Computed values

antiparallel bilayer of CdI$_{2}$-type ZnBr$_{2}$ on ZrS$_{2}$ with AbC AcB stacking, anion positions in capital letters, lowest plane first, strained to remove the lattice mismatch | DFT (LDA) (remark: not checked against measurements) | vdW gap d$_{vdW}$ (atomic plane to atomic plane): 2.958 Å | potential step (top vacuum minus bottom vacuum): 165.7 mV | rigid-layer shear (C) mode frequency: 17.6 cm⁻¹ | layer-breathing mode (LBM) frequency for rigid layers: 36.4 cm⁻¹
bilayer of GaSe-type Ga2SeTe (Te-Ga-Ga-Se from the bottom) on ZrSe2 in AbC AbbA stacking, anion positions in capital letters, lowest plane first, strained to remove the lattice mismatch | DFT (LDA) (remark: not checked against measurements; rough, as the gap is nearly or fully closed) | vdW gap d$_{vdW}$ (atomic plane to atomic plane): 3.008 Å | potential step (top vacuum minus bottom vacuum): 150.9 mV | rigid-layer shear (C) mode frequency: 17.6 cm⁻¹ | layer-breathing mode (LBM) frequency for rigid layers: 31.4 cm⁻¹
AbC AcB-stacked antiparallel heterobilayer of CdCl$_{2}$ on ZrSe$_{2}$, anion positions in capital letters, lowest plane first, strained to remove the lattice mismatch | optB86b-vdW (remark: not checked against measurements; sensitive to the choice of valence shells) | vdW gap d$_{vdW}$ (atomic plane to atomic plane): 3.039 Å
bilayer of α-In2Se3-type In2Te3 (fourfold side down) in AbBcA AbBcA stacking, stacking order: bottom → top, anions: uppercase | optB86b-vdW (remark: not checked against measurements; rough, as the gap is nearly or fully closed; a layer's own planes slip at some shifts, so it may keep its form only by symmetry; sensitive to the choice of valence shells) | vdW gap d$_{vdW}$ (atomic plane to atomic plane): 4.091 Å
bilayer GaS (parallel, AbbA BccB stacking), compressed along the stacking direction at 2 GPa, stacking written bottom first, anions in caps | r2SCAN+rVV10 (remark: not checked against measurements) | vdW gap d$_{vdW}$ (atomic plane to atomic plane): 2.922 Å | potential step (top vacuum minus bottom vacuum): -20.5 mV | rigid-layer shear (C) mode frequency: 23.1 cm⁻¹ | layer-breathing mode (LBM) frequency for rigid layers: 43.8 cm⁻¹ | avg. ESP at upper-layer atoms minus avg. ESP at lower-layer atoms: -20.9 mV | sheet density of electrons donated by the lower layer to the upper layer: 1.05 ×10¹² cm⁻²
AbBcA BaCcB configuration of double-layer Al$_{2}$Te$_{3}$ (α-In$_{2}$Se$_{3}$ structure type, outer cations tetrahedral, inner cations octahedral), stacking order: bottom → top, anions: uppercase | DFT (LDA) (remark: not checked against measurements) | vdW gap d$_{vdW}$ (atomic plane to atomic plane): 3.239 Å | potential step (top vacuum minus bottom vacuum): 64.8 mV | rigid-layer shear (C) mode frequency: 13.2 cm⁻¹ | layer-breathing mode (LBM) frequency for rigid layers: 22.0 cm⁻¹ | avg. ESP at upper-layer atoms minus avg. ESP at lower-layer atoms: 59.4 mV
AbbA BaaB-stacked GaSe-type Ga$_{2}$SeTe bilayer, upper layer Te-Ga-Ga-Se and lower layer Se-Ga-Ga-Te from the bottom, stacking order: bottom → top, anions: uppercase | DFT (LDA) (remark: not checked against measurements) | vdW gap d$_{vdW}$ (atomic plane to atomic plane): 3.340 Å | rigid-layer shear (C) mode frequency: 14.7 cm⁻¹ | layer-breathing mode (LBM) frequency for rigid layers: 25.1 cm⁻¹
antiparallel-stacked heterobilayer of CdCl$_{2}$ atop GaSe with the stacking sequence AbbA BaC, anion positions in capital letters, lowest plane first, strained to remove the lattice mismatch | rev-vdW-DF2 (remark: not checked against measurements; sensitive to the choice of valence shells) | vdW gap d$_{vdW}$ (atomic plane to atomic plane): 3.140 Å
AbBcA BaCcB configuration of double-layer In$_{2}$S$_{3}$ (α-In$_{2}$Se$_{3}$ structure type, outer cations tetrahedral, inner cations octahedral), compressed along the stacking direction at 2 GPa, stacking written bottom first, anions in caps | rev-vdW-DF2 (remark: not checked against measurements; a layer's own planes slip at some shifts, so it may keep its form only by symmetry) | vdW gap d$_{vdW}$ (atomic plane to atomic plane): 2.622 Å | potential step (top vacuum minus bottom vacuum): 20.3 mV | rigid-layer shear (C) mode frequency: 21.7 cm⁻¹ | layer-breathing mode (LBM) frequency for rigid layers: 37.0 cm⁻¹ | avg. ESP at upper-layer atoms minus avg. ESP at lower-layer atoms: 19.7 mV
heterobilayer of SnSSe over GaSe, AbbA BcA stacked, with the SnSSe layer's S, Sn and Se planes in that order going up, anion positions in capital letters, lowest plane first, strained to remove the lattice mismatch | rev-vdW-DF2 (remark: not checked against measurements; sensitive to the choice of valence shells) | vdW gap d$_{vdW}$ (atomic plane to atomic plane): 3.025 Å
a bilayer of PtSSe (S-Pt-Se from the bottom) on HfS2 in AbC AbC stacking, sites lettered from the bottom, anions in capitals, strained to a common lattice | r2SCAN+rVV10 (remark: not checked against measurements) | vdW gap d$_{vdW}$ (atomic plane to atomic plane): 2.918 Å | potential step (top vacuum minus bottom vacuum): 599.6 mV | rigid-layer shear (C) mode frequency: 18.3 cm⁻¹ | layer-breathing mode (LBM) frequency for rigid layers: 29.0 cm⁻¹ | sheet density of electrons donated by the lower layer to the upper layer: 4.36 ×10¹² cm⁻²
PtSSe (Se-Pt-S from the bottom) on GaS bilayer with the GaS layer on AbbA and the PtSSe layer on BaC sites, anion positions in capital letters, lowest plane first, strained to remove the lattice mismatch | optB86b-vdW (remark: not checked against measurements; sensitive to the choice of valence shells) | vdW gap d$_{vdW}$ (atomic plane to atomic plane): 3.160 Å
bilayer of PtSSe (S-Pt-Se from the bottom) in AbC AbC stacking, stacking order: bottom → top, anions: uppercase | optB86b-vdW (remark: not checked against measurements; sensitive to the choice of valence shells) | vdW gap d$_{vdW}$ (atomic plane to atomic plane): 2.553 Å